diffusion of Si along the Cu(111)–TaN(0001) coincidence boundary, with N-terminated WC-type TaN, matched at 4:3 surface cells, rotated by 30°, TaN strained by -0.6% and -0.6% by RPBE (remark: the same calculation in r2SCAN missed its lab check; an idealized interface) -> energy penalty for substitutional occupancy by Si relative to its most stable state there 0.00 eV, energy of the Si_Cu–V_Cu pair relative to the most stable Si state there 0.19 eV
silicon diffusion along the coincidence-site-lattice interface between copper (111) and nitrogen-terminated TiN(111), matched at 4:3 surface cells, rotated by 30°, TiN strained by -2.4% and -2.4% by PBEsol (remark: the same calculation in r2SCAN missed its lab check; an idealized interface) -> energy penalty for substitutional occupancy by Si relative to its most stable state there 0.00 eV, energy of the Si_Cu–V_Cu pair relative to the most stable Si state there 0.38 eV